First-principles data

Within r2SCAN, a nanosheet of AgP₂VS₆ (remark: not the ground state) is found to have a formation energy of -0.53 eV per atom.
Sc₄TeSe₃Cl₄ (space group Fmm2, No. 42) was studied in r2SCAN+D3(BJ), where its formation energy equals -2.10 eV per atom.